monoclinic Pt3Cu4 (space group C2/m), (100) surface plane, d_slab = 5.2 Å by GGA-PBEsol -> DOS within ~0.2 eV of EF 0.812 states/eV per atom
Y6Ru5Ag (space group Immm), (001) surface, 7.2 Å film by r²SCAN -> DOS within ~0.2 eV of EF 1.087 states/eV per atom